elemental barium-I / WC / polycrystalline Poisson's ratio ν (Hill average) 0.221; vs observed: Poisson's ratio = 0.276 (bcc (A2))